Simulation summary

Compound	Symmetry	System	Functional	Remark	Result	expt.
Fe8Rh3Pd2Ni3	No. 38	-	MACE-MPA-0 (machine-learned potential)	-	energy of formation -0.01 eV per atom	-
Au7Cu2	No. 12	-	PBEsol	-	theoretical band gap 0.00 eV	-
LaPtAuCd2	No. 129	-	PBEsol	-	volume 22.1 Å³ per atom	-
ScSnIO6	No. 149	-	PBEsol	-	volume 12.3 Å³ per atom	-
Rh4Zn3Sb	No. 139	-	r2SCAN	-	lattice constant a 4.324 Å; lattice constant c 12.08 Å; density 10.73 g/cm³; mean distance to the nearest neighbour 2.605 Å	-
La8P4Se2S	No. 12	-2.4% [010] uniaxial strain	HSE06	-	theoretical band gap 0.00 eV	-
Zr3TaNb8	No. 160	(10-10) biaxial strain, ε = +0.5%	HSE06	-	volume 19.6 Å³ per atom	-
vacancy-ordered double perovskite dipotassium hexabromoosmate	-	+2% [111] uniaxial strain	r2SCAN	-	density of states within about 0.2 eV of the Fermi level 0.591 states/eV per atom; spin polarisation near the Fermi level -100 %; largest spin moment on one atom 1.521 μB; energy relative to the unstrained cell 0.866 meV/atom; uniaxial stress, positive in tension 0.461 GPa	-
Pt2Ti3Si4	No. 156	-	r²SCAN+rVV10	-	energy of formation -0.49 eV per atom	-
Nb2V2PdIn	Cmm2	-0.8% uniaxial strain along [010]	r2SCAN	-	theoretical band gap 0.00 eV	-
Hf2Co2Ag	P4/mbm	-	HSE06	-	energy of formation -0.03 eV per atom	-
UNiBi2	No. 129	-	PBEsol	not the ground state	density of states within about 0.2 eV of the Fermi level 2.250 states/eV per atom; spin polarisation near the Fermi level 79.77 %; largest spin moment on one atom 1.784 μB	-
PtTl2F6	No. 164	+3% [1-100] uniaxial strain, lateral dimensions fixed	r²SCANh	-	reflectance at 589 nm 9.666 %; refractive index at 589 nm 1.902; extinction coefficient at 589 nm 0.000; refractive index at 193 nm 2.482; extinction coefficient at 193 nm 0.308	-
lanthanum orthoarsenate	No. 141	-	MACE-MPA-0 (machine-learned potential)	-	elastic constant C44 39.57 GPa; Poisson's ratio (Hill average) 0.354; longitudinal speed of sound in a polycrystal 5.619 km/s; transverse speed of sound in a polycrystal 2.671 km/s; elastic Debye temperature 359.5 K	-
TaV2Nb2Si10	I4/mmm	at 7.5 GPa	PBEsol	-	density of states within about 0.4 eV of the Fermi level 0.363 states/eV per atom	-
Rb2Al2As2O	C2/m	-	HSE06	-	energy of formation -1.24 eV per atom	-
Cs4Rb4ZnHgBi4	C2/m	-	WC	doubtful	hole mass (harmonic mean over directions) 1.172 m_e	-
RhNi6Cu5	Immm	-	SevenNet-l3i5 (machine-learned potential)	-	shear modulus (Hill average) 60.24 GPa; Young's modulus (Hill average) 161.9 GPa; Poisson's ratio (Hill average) 0.344; longitudinal speed of sound in a polycrystal 5.214 km/s; transverse speed of sound in a polycrystal 2.541 km/s; elastic Debye temperature 377.0 K	-
YHfIr2	No. 123	-	SOGGA	-	elastic constant C13 147.2 GPa; elastic constant C33 263.4 GPa; elastic constant C44 67.18 GPa; Poisson's ratio (Hill average) 0.346; longitudinal speed of sound in a polycrystal 4.130 km/s; transverse speed of sound in a polycrystal 2.003 km/s	-
ZrNbHg6	No. 38	-	HSE06	-	theoretical band gap 0.00 eV	-
WCo2Cu	No. 139	-	r2SCAN	-	density of states within about 0.2 eV of the Fermi level 0.521 states/eV per atom; mean Fermi velocity 4.127 10⁵ m/s	-
ZrSn4S7Se3	No. 156	-	TPSS	-	theoretical band gap 0.64 eV	-
carbon diselenide	No. 60	-	rVV10	-	volume 28.6 Å³ per atom	-
hexagonal tungstia	No. 191	(11-20) biaxial strain, ε = +2%	DD-RSH-CAM	-	theoretical smallest direct gap 2.614 eV	unstrained WO3 (P21/c): smallest direct gap 3.5 eV (direct optical gap, photoelectrochemical)
ZrTiTa2N4	No. 25	(001) biaxial strain, ε = +2%	SCAN	-	volume 10.9 Å³ per atom	-
LaFCl2	No. 160	under 4 GPa pressure	r²SCAN+D3(BJ)	doubtful: two programs disagree under rev-vdW-DF2	theoretical band gap 4.54 eV	-
C10H8BI2N2	No. 2	-	r²SCAN+D3(BJ)	-	lowest optical phonon at the zone centre (negative if imaginary) 28.23 cm⁻¹	-
Sn2SO5	P-421c	-	HSE06	-	volume 17.6 Å³ per atom	-
BaPtSi3	I4mm	-4.5% biaxial strain in the (001) plane, other dimensions held	PBEsol	-	density of states within about 0.2 eV of the Fermi level 0.281 states/eV per atom; energy relative to the unstrained cell 65.13 meV/atom; mean in-plane stress, positive in tension -13.44 GPa	-
Ti3Rh6SnPb2	No. 71	lattice fixed to that of Ti3Rh6SnGe2	PBEsol	-	density of states within about 0.4 eV of the Fermi level 0.528 states/eV per atom	-
MgAg4As2	R-3m	-	PET-OMat-S (machine-learned potential)	-	lowest optical phonon at the zone centre (negative if imaginary) 48.03 cm⁻¹	-
calcium fluoride hydride	No. 93	-	PET-OMat-S (machine-learned potential)	-	energy relative to the F-43m order -14.75 meV/atom	-